With r2SCAN, we obtain for monoclinic ordered Sr1.25Ca0.75Si in Pm a Fröhlich α (electrons) of 0.514, an electron polaron binding energy of 14 meV, an electron-polaron mass m_pol of 0.28 m0, a hole polaron coupling constant (Froehlich alpha) of 0.946, a binding energy E_pol of a hole polaron of 26 meV and a hole effective mass including the polaron correction of 0.93 m0.